[r²SCAN] Mn2Os3Si in Cmcm: magnetization M = 1.00 Bohr magnetons per atom
[r2SCAN+rVV10] cesium nitrate (CsNO3) in R3m: magnetization M = 0.00 Bohr magnetons per atom
[r2SCANh] FeSi-type OsSi in P213: magnetization M = 0.00 Bohr magnetons per atom
[r2SCAN+U] PbCu3O4 in Pm-3n: magnetization M = 0.00 Bohr magnetons per atom
[r²SCAN] cubic spinel zinc germanate in Fd-3m: magnetization M = 0.00 Bohr magnetons per atom
[r²SCAN] Cd3SeS2 in Immm: magnetization M = 0.00 Bohr magnetons per atom
[r²SCAN] Y12Co4H in P1: magnetization M = 0.01 Bohr magnetons per atom
[r2SCANh] PtGe11O24 in C2/c: magnetization M = 0.00 Bohr magnetons per atom
[r2SCAN+rVV10] chalcopyrite BeSnAs2 in I-42d: magnetization M = 0.00 Bohr magnetons per atom
[GGA-PBEsol] CsTi4Ta6In4 in P4/mmm: magnetization M = 0.00 Bohr magnetons per atom
[r2SCAN+rVV10] ordered In2Se2.5S0.5 in Imma: magnetization M = 0.00 Bohr magnetons per atom
[r²SCAN] BaLu2Se4 in Pnma: magnetization M = 0.00 Bohr magnetons per atom
[r²SCAN] alpha-cristobalite germania: magnetization M = 0.00 Bohr magnetons per atom
[r²SCAN] TaNi4Bi in P4/nmm: magnetization M = 0.00 Bohr magnetons per atom
[r²SCAN] ScV7O19 in R-3: magnetization M = 0.00 Bohr magnetons per atom
[r²SCAN] NaLi2TaSi4O12 in P21: magnetization M = 0.00 Bohr magnetons per atom